First-principles data

Ag₃SbO₄ in P-43n, No. 218, +1% uniaxial strain along [110] by BEEF-vdW -> DOS within ~0.4 eV of EF 0.412 states/eV per atom, total energy per atom referenced to zero strain 0.116 meV/atom, uniaxial stress (tension positive) 0.263 GPa
MgRuPdIn in F-43m, -0.8% biaxial strain in the (111) plane by r²SCAN+D3(BJ) -> mean atomic volume 15.5 Å³ per atom